DFT results

[r2SCAN meta-GGA] ScIr3B2 (P6/mmm), (10-10) surface, ending in half a plane of B over 2 Ir: E_vac − E_F = 5.3 eV
[HSE06 hybrid DFT] Si3N4 (silicon nitride), B_i diffusion, β-phase, charge state -1 (remark: this method missed its lab check): diffusion barrier along [0 0 1] = 0.84 eV